Calculated properties

Ba2Au4In3Ga (P-4m2) / r²SCAN / first-neighbor distance r(Au–Ga) 2.76 Å / first-neighbor distance r(Au–In) 2.76 Å / first-neighbor distance r(Ba–In) 3.64 Å
manganese tantalum telluride MnTaTe4 (P-3m1) / r2SCAN+rVV10 / first-neighbor distance r(Mn–Te) 2.69 Å / first-neighbor distance r(Ta–Te) 2.80 Å
Cu2Au3Zn4 intermetallic (Immm) / r²SCAN / first-neighbor distance r(Cu–Zn) 2.44 Å / first-neighbor distance r(Au–Zn) 2.68 Å / first-neighbor distance r(Cu–Au) 2.73 Å
C6H2Ag2N2O4 (P4_3) / r2SCAN+rVV10 / first-neighbor distance r(C–H) 1.08 Å / first-neighbor distance r(C–O) 1.24 Å / first-neighbor distance r(C–N) 1.33 Å / first-neighbor distance r(Ag–N) 2.21 Å / first-neighbor distance r(Ag–O) 2.28 Å